First-principles data

CuInF4 (Cmmm), [010]–[100] shear strain: +5.4%
functional: DFT-PBE
average distance from each atom to its closest neighbor: 2.145 Å
shortest Cu–neighbor distance in the first coordination shell: 2.155 Å
longest Cu–X distance (X = first-shell neighbor): 2.398 Å

H2Sb2TiO6 (P-3m1), on the lattice of H2Sb2ZrO6
functional: PBE+D3(BJ)
average distance from each atom to its closest neighbor: 1.825 Å
average nearest-neighbor distance at the 6-coordinate Ti site: 1.980 Å